First-principles data

r²SCAN+rVV10 predicts that free-standing 2H-WS2 monolayer containing Co_W beside V_S has a lowest-energy charge state for a mid-gap Fermi level of 0.00 e.
rev-vdW-DF2 predicts that Ta substitutional at the W site of freestanding single-layer 2H-WTe2 has a lowest-energy charge state for a mid-gap Fermi level of -1 e.
rev-vdW-DF2 gives freestanding 2H-MoS2 (monolayer, 2% biaxial tensile strain) with one adsorbed Mo atom a lowest-energy charge state for a mid-gap Fermi level of 0.00 e.
dielectric-dependent range-separated hybrid r²SCAN gives h-BN (monolayer, free-standing), defect: SH_N a lowest-energy charge state for a mid-gap Fermi level of 0.00 e, a most positive stable charge state of 1 e and a lowest accessible stable charge state q of -1 e.